Simulation summary

GGA-PBEsol run on Ta2WN3 (space group Amm2) finished: speed of sound (longitudinal, polycrystalline) = 6.532 km/s, transverse elastic wave velocity in the polycrystal = 3.728 km/s, elastic Debye temperature θD = 564.7 K
SevenNet-l3i5 (machine-learned potential) run on Li6PO5I (space group F-43m) finished: speed of sound (longitudinal, polycrystalline) = 5.747 km/s, transverse elastic wave velocity in the polycrystal = 3.292 km/s, elastic Debye temperature θD = 476.2 K
GGA-PBEsol run on Ag3AsSe4 (space group P-43m) finished: speed of sound (longitudinal, polycrystalline) = 3.498 km/s, transverse elastic wave velocity in the polycrystal = 1.333 km/s, elastic Debye temperature θD = 153.4 K
PET-OMat-S (machine-learned potential) run on KSrBi (space group F-43m) finished: speed of sound (longitudinal, polycrystalline) = 2.693 km/s, transverse elastic wave velocity in the polycrystal = 1.413 km/s, elastic Debye temperature θD = 131.3 K
MACE-MPA-0 (machine-learned potential) run on Ba3GeO (space group Pm-3m) finished: speed of sound (longitudinal, polycrystalline) = 3.649 km/s, transverse elastic wave velocity in the polycrystal = 2.039 km/s, elastic Debye temperature θD = 214.1 K
PET-OMAD-S (machine-learned potential) run on Al4SbBi3 (space group P-43m) finished: speed of sound (longitudinal, polycrystalline) = 3.537 km/s, transverse elastic wave velocity in the polycrystal = 2.061 km/s, elastic Debye temperature θD = 216.0 K
PET-MAD-S 1.6 (machine-learned potential) run on Au3VSe4 (space group P-43m) finished: speed of sound (longitudinal, polycrystalline) = 2.429 km/s, transverse elastic wave velocity in the polycrystal = 1.268 km/s, elastic Debye temperature θD = 141.7 K
GGA-PBEsol run on BaSrSb2O4Cl2 (space group Amm2) finished: speed of sound (longitudinal, polycrystalline) = 4.051 km/s, transverse elastic wave velocity in the polycrystal = 2.234 km/s, elastic Debye temperature θD = 275.8 K